First-principles data

r²SCAN run on RaTl2GeTe4 [I-42m] finished: volume = 36.7 Å³ per atom